Calculated properties

CGeSi6Sn4 in C2 was studied in vdW-DF-cx (remark: doubtful: it includes the strain energy of another functional's geometry), where its ΔH_mix relative to Si3GeSn2 (Imm2) and Si3CSn2 (Imm2) equals -28.45 meV atom⁻¹.